[RS-DDH] CsTaCl6 in F-43m: calculated VBM–CBM gap = 6.00 eV